Within HISS, a neutral calcium vacancy defect in CaRuO₄ (space group I4₁) (24-atom cell) (remark: doubtful) is found to have a calculated max. energy gap near E_F of 0.545 eV.